First-principles data

Calculations on an O atom (bonded to 2 In and 1 Ga; 2.72 Å from the defect) at an O vacancy holding two H (charge 0; as two H on metals; the missing O was bonded to 4 In; nearest metals In at 2.1 Å, In at 2.3 Å, In at 2.3 Å, In at 2.5 Å and Zn at 3.5 Å) in low-density a-InGaZnO4 (ρ = 5.53 g/cm³) with HSE06 on r2SCAN geometries (remark: such values missed their lab check; a learned potential made the glass; the structure isn't a minimum in HSE06) yield a NQCC C_Q for ¹⁷O of 5.40 MHz.